Computed values

| crystal | symmetry | functional | cell volume per atom [A^3/atom] |
|---|---|---|---|
| Zr2WAl2 | P4/mbm | r2SCAN | 18.5 |
| PtRhNiAl3 | Cmmm | r2SCAN | 13.1 |
| Pt2Cu3Ag2 | R3m | PBEsol | 14.0 |
| CoPt2Cu5 | I4/mmm | PBEsol | 12.2 |